Relaxed structures from a DFT study of the aqueous cleavage of the Si-O bond of Si(OSiH3)(OH)2-OSiH3 (a cluster model of SiO2) by OH⁻; 6 further explicit waters

They can include metastable forms and fragments. Learned potentials proposed many of the starting structures.

The reactants' complex (21 H, 11 O and 3 Si atoms, charge -1, singlet), relaxed in B3LYP-D4 in a continuum of water:
35
pbc="F F F"
O -1.118 -0.987 1.242
Si -0.488 -1.394 -0.229
O 0.28 -0.207 -0.958
O -1.722 -1.986 -1.146
Si -2.341 -1.96 -2.668
O 0.494 -2.672 0.103
Si 2.08 -3.103 0.117
O 0.772 3.474 0.668
O -2.335 1.433 1.278
O 2.188 1.004 0.508
O -0.395 2.443 3.014
O 1.39 -0.776 -3.311
O 0.983 0.095 2.837
O -0.956 2.101 -1.035
H -1.634 -0.135 1.271
H -0.487 1.208 -1.09
H -3.759 -2.384 -2.593
H -1.598 -2.898 -3.545
H -2.264 -0.595 -3.243
H 2.155 -4.561 0.372
H 2.808 -2.378 1.187
H 2.714 -2.798 -1.191
H 0.141 3.116 0.005
H -1.765 1.863 1.954
H -1.981 1.765 0.42
H 1.522 0.535 -0.069
H 1.838 1.92 0.558
H -0.473 2.809 3.907
H 0.131 1.604 3.097
H 0.98 -0.562 -2.424
H 1.993 -1.511 -3.123
H 0.253 -0.398 2.404
H 1.53 0.398 2.07
H -1.299 2.291 -1.92
H 0.365 3.246 1.532

The products' complex (21 H, 11 O and 3 Si atoms, charge -1, singlet), relaxed in B3LYP-D4 in a continuum of water:
35
pbc="F F F"
O 0.301 0.685 0.815
Si -1.211 0.241 1.236
O -2.119 1.554 1.544
O -1.178 -0.646 2.606
Si -0.237 -1.536 3.621
O 1.741 -1.228 -0.038
Si 2.988 -1.797 0.821
O 0.238 1.489 -3.032
O -0.368 -2.69 -0.606
O -2.347 0.941 -2.269
O -2.408 3.114 -0.653
O 1.901 -0.665 -2.614
O 0.432 3.021 -0.688
O -1.929 -0.629 0.041
H 0.923 -0.062 0.465
H -2.287 2.183 0.797
H 0.395 -2.655 2.88
H 0.821 -0.686 4.219
H -1.108 -2.075 4.691
H 2.874 -3.265 1.078
H 4.295 -1.587 0.128
H 3.098 -1.136 2.156
H 0.842 0.719 -2.889
H -0.448 -3.397 0.051
H 0.489 -2.212 -0.381
H 0.396 2.077 -2.258
H -1.424 1.066 -2.603
H -2.506 2.396 -1.336
H -3.145 3.728 -0.786
H 1.89 -0.878 -1.632
H 2.819 -0.429 -2.812
H 0.465 2.222 -0.113
H -0.514 3.273 -0.675
H -2.251 0.314 -1.519
H -1.431 -1.449 -0.245

An intermediate (21 H, 11 O and 3 Si atoms, charge -1, singlet), relaxed in B3LYP-D4 in a continuum of water:
35
pbc="F F F"
O 1.34 1.134 -0.082
Si 0.514 -0.202 0.548
O -0.534 0.881 1.468
O 1.188 -0.918 1.905
Si 0.886 -1.26 3.474
O 1.492 -1.283 -0.508
Si 2.499 -2.496 -0.07
O 1.069 -0.764 -3.141
O -0.714 1.362 -3.4
O -2.743 0.44 -1.727
O -2.338 2.505 0.134
O -2.742 -0.147 2.696
O -0.041 3.154 -1.356
O -0.896 -0.866 -0.107
H 2.061 0.871 -0.673
H -0.049 1.5 2.032
H -0.261 -2.194 3.602
H 2.097 -1.906 4.037
H 0.591 -0.033 4.257
H 3.009 -3.113 -1.324
H 3.673 -2.022 0.708
H 1.816 -3.56 0.711
H 1.262 -0.967 -2.189
H -0.056 0.633 -3.305
H -2.108 0.76 -2.411
H 1.931 -0.564 -3.533
H -0.432 2.045 -2.748
H -2.657 1.875 -0.55
H -1.721 1.946 0.666
H -2.961 -0.943 2.191
H -1.934 0.211 2.251
H -0.899 3.1 -0.877
H 0.511 2.49 -0.88
H -2.162 -0.059 -1.11
H -0.693 -1.61 -0.691
